First-principles data

## Bi2RhTe3Cl3 [No. 157]
r2SCAN+rVV10 results
mean atomic volume: 30.6 Å³/atom